Computed values

* YSc2N3 (Pmmn), Al substituting for Sc (site 1 of 2), 1 in 8: rev-vdW-DF2 (remark: doubtful: it includes the strain energy of another functional's geometry) substitution energy 2.5 eV
* KMnF2Cl2 (C2/m): BEEF-vdW (remark: not the ground state) calculated widest gap near the Fermi level 0.990 eV, calculated gap between filled and empty levels 0.990 eV
* CaCoPdGe2 (I-4m2), neutral Pd-on-Co antisite defect, 25-atom supercell: DFT-r2SCAN density of states within about 0.4 eV of the Fermi level 0.454 states/eV per atom, spin polarisation near the Fermi level 0.90 %, net spin moment of the cell 5.414 μB, largest spin moment on one atom 1.364 μB
* A15 Cr3Rh, vanadium replacing Cr, 1 in every 24 substituted: PBEsol+DMFT largest lasting moment of a d shell in the paramagnet 0.555 μB, largest instantaneous moment of a d shell 2.108 μB
* Mo2S2TeSe (Imm2): PET-MAD-S 1.6 (machine-learned potential) bulk modulus 58 GPa
* Cd3HgSe2S2 (Amm2): MS2 formation energy -0.5 eV/atom
* wurtzite-derived ZnSiN2, Mn replacing Zn, 1 in every 8 substituted: r2SCAN+rVV10 net spin moment of the cell 5 μB, largest spin moment on one atom 3.936 μB
* RhCoNiAl3 (P3m1), In replacing Al (next to 6 Al, 3 Co, 2 Ni and 3 Rh), doped with 16.7% indium: DFT-PBEsol lattice constant a 4.138 Å, lattice constant c 5.159 Å, mean distance from the doped site to its 14 nearest neighbours 2.789 Å, change in volume per atom 4.967 %
* ScTi2N3 (0 1 0) (Immm), 4.3 Å thin film: PET-MAD-S 1.6 (machine-learned potential) surface energy 1.5 J/m2
* LaPtGa2Al (Imm2), (100) surface, 12.8 Å film: r2SCAN+SOC work function 4.0 eV
* IrB (Pnma): DFT-HSE06 (remark: doubtful: it includes the strain energy of another functional's geometry) formation energy -0.3 eV/atom
* MnSn2O2Cl2 (C2/m), sheet, 2 layers: HSEsol (remark: not the ground state) calculated band gap 2.8 eV
* BaZn2Sb2 (0 1 0) (Pnma), 9.0 Å thin film: DFT (LDA) ionization energy 3.7 eV
* HfTa2NbC4 (Pmm2), neutral Nb vacancy, 32-atom cell, from the pure elements: DFT-r2SCAN (remark: doubtful) formation energy 4.7 eV
* ScPtPd2 (P4/mmm), neutral vacancy on the Pd sublattice, vs. pure elements, 32 atoms/cell: DFT-r2SCAN formation energy 1.7 eV
* Fe2Si (P-3m1), Nb substituting for Fe (next to 2 Fe and 6 Si), 1 in 24: DFT-PBEsol lattice constant a 3.920 Å, lattice constant c 4.827 Å, mean distance from the doped site to its 8 nearest neighbours 2.553 Å, change in volume per atom 2.980 %
* CrTaC2 (P4/mmm): DFT-PBEsol net magnetic moment 0.5 μB/atom
* Hf2Se (P6_3/mmc): DFT-r2SCAN density of states within about 0.2 eV of the Fermi level 0.363 states/eV per atom
* YRh2Ga2 (P4/nmm): DFT-r2SCAN lattice constant a 4.236 Å, lattice constant c 9.884 Å, density 8.132 g/cm³, mean distance to the nearest neighbour 2.587 Å, shortest distance between two atoms 2.424 Å
* RhMn2NiSe8 (C2/m): r2SCAN+rVV10 (remark: not the ground state) formation energy -0.5 eV/atom
* PtAl4Ge, (101)-oriented slab, thickness: approx. 14 Å, indexing: ordered cell, substitution: Ga for outermost Al: DFT-HSE06 density of states within about 0.2 eV of the Fermi level 0.223 states/eV per atom
* Hf6ZrC3N4 (C2/m), neutral vacancy on the Hf sublattice (next to 6 C), 42-atom supercell: vdW-DF2 density of states within about 0.4 eV of the Fermi level 0.246 states/eV per atom
* RuIrO4 (I41md): r2SCAN+rVV10 density of states within about 0.4 eV of the Fermi level 0.451 states/eV per atom, energy of mixing from RuO2 and IrO2 in the P42/mnm structure -12.75 meV/atom
* Ca2LaFeO6 (R-3): optPBE-vdW (remark: not the ground state) largest spin moment on one atom 2.350 μB